| Compound | System | Method | Remark | Result |
|---|---|---|---|---|
| Si(100)-(2×1), with one H on each dimer atom | reaction Si-H* + InMe2(dmp) → Si-InMe(dmp)* + CH4 (ligand exchange on a hydrogen-ended surface; dmp = 3-dimethylaminopropyl), 1.18 nm² cell | rev-vdW-DF2//r2SCAN+rVV10 | not checked against measurements | E_a (from the adsorbed state) 1.18 eV; ΔE‡ relative to separated reactants 0.63 eV; backward activation energy from the adsorbed product complex 1.94 eV |
| Si2N2O in non-crystalline form | reaction Si-N + H2S → Si-SH + H-N of one molecule with one Si-N bond, bond with the minimum transition-state energy among those sampled | r2SCAN+rVV10 | barely checked against measurements; a learned potential made the glass; probably about 0.2 eV too low, to judge by coupled cluster on molecules; the attacked bond doesn't fully break | activation energy relative to the molecule's lowest-energy state next to the bond 0.86 eV |
| clean (110)-oriented InAs surface | reaction Ga(C2H5)3(g) → Ga(C2H5)2* + C2H5* (dissociative adsorption; Ga(C2H5)2 goes to the As atom and C2H5 to the In atom) at two bonded surface atoms (bare In and bare As), lateral cell area of 1.57 nm² | rev-vdW-DF2//r2SCAN+rVV10 | r2SCAN+rVV10 missed its lab check on barriers; a higher saddle may lie on the way; a lower path may exist | activation barrier from the adsorbed state 0.51 eV; apparent activation energy (TS relative to the separated reactants) -0.58 eV; reverse activation energy 0.54 eV; overall barrier height, largest energy difference between any state and a later, higher one 0.51 eV |
| SiO2(101) (α-cristobalite, 4.9 single silanols/nm²) | reaction O-InMe2* + MeOH → O-InMe(OMe)* + CH4 (co-reactant's ligand exchange; following O-H* + InMe3 → O-InMe2* + CH4; the grafted In is bonded to one O and one OH of the surface), lateral cell size 1.63 nm² | RPBE//r2SCAN+rVV10 | r2SCAN+rVV10 missed its lab check on barriers | E_a (from the adsorbed state) 1.23 eV; ΔE‡ relative to separated reactants 0.87 eV; backward activation energy from the adsorbed product complex 1.63 eV |
| amorphous CaMgSi2O6 | reaction Mg-O + NH3 → Mg-NH2 + H-O of one molecule with one Mg-O bond, at one 2.19 Å bond picked as typical, with the attacked Mg bonded to 6 O, and the leaving O to 1 Si, 2 Mg and 1 Ca at angles of 93°, 113° and 138° to the bond | r2SCAN+rVV10 | barely checked against measurements; a learned potential made the glass; other bonds change too; probably about 0.2 eV too low, to judge by coupled cluster on molecules; the search is unsure in glasses with a metal; includes the molecule's move from another atom, where it may react more easily | activation energy relative to the molecule's lowest-energy state next to the bond 1.92 eV |
| clean Si(001)-2×1, strained by −3.0% in its plane | reaction Bi (adatom) + Si (top layer) → Bi (top layer) + Si (adatom) (an adatom's exchange into the top layer), 2.22 nm² cell | rev-vdW-DF2//r2SCAN+rVV10 | not checked against measurements | barrier height 1.07 eV; reverse activation energy 1.11 eV |
| bare TiO2(110) (rutile) | reaction ZnEt2 → ZnEt* + Et* (dissociative adsorption), lateral cell area of 1.15 nm² | HSE06-D3(BJ)//r2SCAN+rVV10 | r2SCAN+rVV10 missed its lab check on barriers; sensitive to the slab's thickness | activation barrier from the adsorbed state 0.23 eV; apparent activation energy (TS relative to the separated reactants) -0.90 eV; reverse activation energy 0.76 eV; overall barrier height, largest energy difference between any state and a later, higher one 0.23 eV |
| bare Ta(110) surface | reaction SiCl4 → SiCl3* + Cl* (dissociative adsorption), lateral cell area of 1.23 nm² | rev-vdW-DF2//r2SCAN+rVV10 | r2SCAN+rVV10 missed its lab check on barriers | activation barrier from the adsorbed state 0.07 eV; apparent activation energy (TS relative to the separated reactants) -0.28 eV; overall barrier height, largest energy difference between any state and a later, higher one 0.07 eV |
| β-Si3N4(0001) surface with 6.0 NH2/nm² and 6.0 NH/nm² | reaction N-SiH2Me* + NH3 → N-SiHMe(NH2)* + H2 (co-reactant's ligand exchange; following N-H* + SiH3Me → N-SiH2Me* + H2; the grafted Si is bonded to one NH of the surface), lateral cell size 1.50 nm² | HSE06-D3(BJ)//r2SCAN+rVV10 with a ωB97M-V cluster correction | r2SCAN+rVV10 missed its lab check on barriers | E_a (from the adsorbed state) 1.69 eV; ΔE‡ relative to separated reactants 1.39 eV; backward activation energy from the adsorbed product complex 1.89 eV; overall barrier for reaction and desorption, taken as the largest uphill energy difference from any earlier to any later state 1.69 eV |
| pristine TiN(100) surface | etch step *NH2 + *NH → *N + NH3(g) (NH3 forming from NH2 and a neighbouring NH; once the site has reacted with 3 HF), A = 1.16 nm² per surface cell | r2SCAN+rVV10 | not checked against measurements; a higher saddle may lie on the way; the initial surface may have a lower form; the reference surface relaxed to a lower form; the saddle covers only a later part of the step | activation energy barrier 0.83 eV |
| H-covered Ge(111) | reaction SiCl2(g) + H* → SiHCl2* (insertion in a surface bond) at a surface Ge atom, lateral cell area of 1.25 nm² | ωB97M-V//r2SCAN+rVV10 | not checked against measurements | activation barrier from the adsorbed state 0.64 eV; apparent activation energy (TS relative to the separated reactants) 0.32 eV; reverse activation energy 2.21 eV |
| hydrogen-terminated Ge(001)-2×1 surface | reaction BH3(g) + H* → BH2* + H2(g) (exchange with a surface group; the two bonds swap partners) at a surface Sn atom next to Ge, lateral cell area of 2.56 nm² | rev-vdW-DF2//r2SCAN+rVV10 | not checked against measurements; no saddle was found | activation barrier from the adsorbed state 0.91 eV |
| hydroxylated m-HfO2(-111) with 2.3 terminal and 2.3 bridging OH groups per nm² | reaction O-H* + SiH2(NEt2)2 → O-SiH2(NEt2)* + HNEt2 (first ligand exchange), lateral cell area of 1.31 nm² | rev-vdW-DF2//r2SCAN+rVV10 | r2SCAN+rVV10 missed its lab check on barriers; a barrierless path may exist; a higher saddle may lie on the way; a lower path may exist; the reference surface relaxed to a lower form | activation barrier from the adsorbed state 0.35 eV; apparent activation energy (TS relative to the separated reactants) -0.68 eV |
| GeS2 in non-crystalline form | reaction S-S + NH3 → S-NH2 + H-S of one molecule with one S-S bond, mean of representative bonds, n = 3 | rev-vdW-DF2 on r2SCAN+rVV10 geometries | barely checked against measurements; a learned potential made the glass; probably about 0.2 eV too low, to judge by coupled cluster on molecules; many such bonds gave no path; at some sites it includes the molecule's move from another atom, where it may react more easily | activation energy relative to the molecule's lowest-energy state next to the bond 2.06 eV |
| otherwise clean Si(001)-2×1, with its top layer of Ge | reaction B(C2H5)2* → BC2H5* + H* + C2H4(g) (β-hydride elimination; the group's β H atom goes to a surface Ge atom that is three or more bonds from its site) at the two atoms of one dimer (Ge-B(C2H5)2 and Ge-H), 2.36 nm² cell | rev-vdW-DF2//r2SCAN+rVV10 | not checked against measurements; a spin crossing wasn't calculated; the saddle covers only part of the step | barrier height 1.79 eV; backward barrier from the adsorbed products 0.19 eV; energetic span of the reaction path, desorption included (largest rise from any state to a later one) 2.29 eV |
| otherwise clean GaP(110) | reaction CH3* + H* → CH4(g) (recombinative desorption) at two top atoms that face each other across a trough (Ga-CH3 and P-H), 1.25 nm² cell | r2SCAN+rVV10 | this method missed its lab check on barriers | activation energy E_a 1.26 eV; backward activation energy from the adsorbed product complex 1.72 eV |
| otherwise clean GaN(10-10), with one Sc atom in the nearest like top site that isn't bonded to the site | reaction H* + H* → H2(g) (recombinative desorption) at two bonded surface atoms (Ga-H and N-H), 1.32 nm² cell | RPBE//r2SCAN+rVV10 | r2SCAN+rVV10 missed its lab check on barriers | barrier height 2.38 eV; backward barrier from the adsorbed products 0.89 eV |
| hydroxylated α-Al2O3(0001), with 15.3 bridging OH per nm² | reaction O-H* + (O)2InMe* → (O)3In* + CH4 (later ligand exchange; following O-H* + InMe3 → O-InMe2* + CH4 and then O-H* + O-InMe2* → (O)2InMe* + CH4; the grafted In is bonded to two O and one OH of the surface), lateral cell size 1.37 nm² | rev-vdW-DF2//r2SCAN+rVV10 | r2SCAN+rVV10 missed its lab check on barriers | ΔE‡ from the start of the reaction path 2.03 eV; backward activation energy from the adsorbed product complex 0.81 eV |
| Hf2Si2O5N2 in non-crystalline form | reaction Si-N + HCl → Si-Cl + H-N of one molecule with one Si-N bond, at one Si–N bond (1.7 Å) chosen for its low-lying transition state, where the attacked Si has 3 O and 1 N neighbors and the leaving N has 2 Si and 2 Hf, at 88°, 121° and 142° to the bond | PBE0-D3(BJ) on r2SCAN+rVV10 geometries | barely checked against measurements; a learned potential made the glass; probably about 0.2 eV too low, to judge by coupled cluster on molecules; the search is unsure in glasses with a metal; the highest of 2 saddles; includes the molecule's move from another atom, where it may react more easily; the attacked bond doesn't fully break | activation energy relative to the molecule's lowest-energy state next to the bond 0.53 eV |
| clean GaAs(110) | reaction Mg(C5H5)2(g) → MgC5H5* + C5H5* (dissociative adsorption; MgC5H5 goes to the Ga atom and C5H5 to the As atom) at two top atoms that face each other across a trough (bare Ga and bare As), 1.35 nm² cell | rev-vdW-DF2//r2SCAN+rVV10 | r2SCAN+rVV10 missed its lab check on barriers; a lower path may exist | forward barrier from an intermediate state 2.04 eV; apparent activation energy (TS relative to the separated reactants) 1.25 eV; reverse activation energy 0.44 eV; overall barrier height, largest energy difference between any state and a later, higher one 2.04 eV |
| H12Si108 model of a-Si:H with 10% H | reaction Si-H + H2S → Si-SH + H2 of one molecule with one Si-H bond, one 1.49 Å Si–H bond picked for a low transition state, attacked Si bonded to 1 H and 3 Si, leaving H bonded to 1 Si | rev-vdW-DF2 on r2SCAN+rVV10 geometries | barely checked against measurements; a learned potential made the glass; other bonds change too; probably about 0.2 eV too low, to judge by coupled cluster on molecules | activation energy relative to the molecule's lowest-energy state next to the bond 1.52 eV |
| CoCl2 (10-14) | ligand transfer Cl* + Al(CH3)3 → CH3* + AlCl(CH3)2, which hands CH3 to a top Co atom (originally bonded to 5 Cl), A = 1.49 nm² per surface cell | rev-vdW-DF2//r2SCAN+rVV10 | r2SCAN+rVV10 missed its lab check on barriers; a higher saddle may lie on the way; a lower path may exist | intrinsic activation energy (relative to the adsorbed reactant) 0.51 eV; energy of the transition state relative to the isolated reactants -0.34 eV; effective barrier including desorption, defined as the largest rise from any state to a later state 1.63 eV |
| HfF4 (100) | ligand transfer F* + Sn(CH3)4 → CH3* + SnF(CH3)3, which hands CH3 to a top Hf atom (originally bonded to 6 F), A = 1.52 nm² per surface cell | rev-vdW-DF2//r2SCAN+rVV10 | r2SCAN+rVV10 missed its lab check on barriers | intrinsic activation energy (relative to the adsorbed reactant) 0.53 eV; energy of the transition state relative to the isolated reactants 0.20 eV; backward barrier from the adsorbed product state 0.52 eV |
| ZrO2 in non-crystalline form | reaction Zr-O + HBr → Zr-Br + H-O of one molecule with one Zr-O bond, for one 1.96 Å Zr–O bond chosen for its low-energy transition state, attacked Zr coordinated by 6 O, leaving O by 2 Zr, Zr–O–Zr angle 146° | rev-vdW-DF2 on r2SCAN+rVV10 geometries | barely checked against measurements; a learned potential made the glass; other bonds change too; probably about 0.2 eV too low, to judge by coupled cluster on molecules; the search is unsure in glasses with a metal; next to no barrier is left with zero-point energy | activation energy relative to the molecule's lowest-energy state next to the bond 0.06 eV |
| hydroxylated rutile SnO2(110) with 4.7 terminal OH and 4.7 μ-OH per nm² | reaction O-SnBr3* + H2O → O-SnBr2(OH)* + HBr (co-reactant's ligand exchange; following O-H* + SnBr4 → O-SnBr3* + HBr; the grafted Sn is bonded to one O and one OH of the surface), lateral cell area of 1.29 nm² | RPBE//r2SCAN+rVV10 | r2SCAN+rVV10 missed its lab check on barriers; sensitive to the slab's thickness | activation barrier from the adsorbed state 0.88 eV; apparent activation energy (TS relative to the separated reactants) 0.70 eV; backward barrier from the adsorbed products 0.20 eV; energetic span of the reaction path, desorption included (largest rise from any state to a later one) 0.88 eV |
| InF3(01-12) | ligand transfer F* + Ga(NMe2)3 → NMe2* + GaF(NMe2)2, which hands NMe2 to a top In atom (originally bonded to 6 F), 1.17 nm² cell | HSE06-D3(BJ)//r2SCAN+rVV10 | r2SCAN+rVV10 missed its lab check on barriers; a higher saddle may lie on the way; a lower path may exist; the saddle may be that of another motion | intrinsic activation energy (relative to the adsorbed reactant) 1.63 eV; energy of the transition state relative to the isolated reactants -1.28 eV |
| Y2O3 in non-crystalline form | reaction Y-O + NH3 → Y-NH2 + H-O of one molecule with one Y-O bond, one typical site with d(Y–O) = 2.16 Å, CN(attacked Y) = 6 O, CN(leaving O) = 4 Y, ∠Y–O–Y = 87°, 100° and 105° to this bond | rev-vdW-DF2 on r2SCAN+rVV10 geometries | barely checked against measurements; a learned potential made the glass; other bonds change too; probably about 0.2 eV too low, to judge by coupled cluster on molecules; the search is unsure in glasses with a metal; next to no barrier is left with zero-point energy; the attacked bond doesn't fully break | activation energy relative to the molecule's lowest-energy state next to the bond 0.05 eV |
| ZnF2 (110) | ligand transfer F* + AlCl3 → Cl* + AlFCl2, which hands Cl to a top Zn atom (originally bonded to 5 F), A = 1.65 nm² per surface cell | HSE06-D3(BJ)//r2SCAN+rVV10 | r2SCAN+rVV10 missed its lab check on barriers; no saddle was found | intrinsic activation energy (relative to the adsorbed reactant) 2.27 eV |
| otherwise adsorbate-free AlSb(110) surface | reaction AsH2C(CH3)3(g) + CH3* → AsHC(CH3)3* + CH4(g) (exchange with a surface group; the molecule's H atom bonds to the surface group's C atom, and the rest of the molecule stays on the surface) at a surface Al atom, H on an adjacent Sb, 1.61 nm² surface cell | RPBE//r2SCAN+rVV10 | not checked against measurements | activation barrier from the adsorbed state 1.25 eV; apparent activation energy (TS relative to the separated reactants) 0.94 eV; backward barrier from the adsorbed products 1.27 eV |
| alpha-AlF3 (01-12), 6-fold coordinated site | ligand transfer F* + SiHCl(CH3)2 → H* + SiFCl(CH3)2, which hands H to a top Al atom (originally bonded to 6 F), A = 1.92 nm² per surface cell | r2SCAN+rVV10 | this method missed its lab check on barriers; a higher saddle may lie on the way; a lower path may exist; the barrier may be largely the molecule's release from another site | intrinsic activation energy (relative to the adsorbed reactant) 1.02 eV; energy of the transition state relative to the isolated reactants -0.09 eV; backward barrier from the adsorbed product state 0.86 eV; effective barrier including desorption, defined as the largest rise from any state to a later state 1.62 eV |
| clean (110)-oriented GaSb surface | reaction In(CH3)3(g) → In(CH3)2* + CH3* (dissociative adsorption; In(CH3)2 goes to the Sb atom and CH3 to the Ga atom) at two bonded surface atoms (bare Ga and bare Sb), lateral cell area of 1.58 nm² | r2SCAN+rVV10 | this method missed its lab check on barriers; no saddle was found; the barrier from the intact adsorbed state is unknown | E_a (relative to the path's starting point) 0.00 eV |